DFT results

Task: estimate the HSE result for C_i near the SiO2/4H-SiC(1-100) interface (5.1 Å from interface 2 in the amorphous SiO2 layer, with 1 O and 1 Si nearest neighbors at charge +2 versus 1 O and 2 Si at charge -2) (remark: one site in one model; includes a wider rearrangement of the stack; the defect moves or rebonds away from this site; not converged with the cell's size; this method missed its lab check).
Answer: defect level (+2/0) above EV of 4H-SiC 1.13 eV, ε(+2/0) relative to the conduction band minimum of 4H-SiC, measured downward 2.01 eV, ε(+2/0) − E_VBM, a-SiO2 3.49 eV and CTL (+2/0) depth below the a-SiO2 CBM 3.98 eV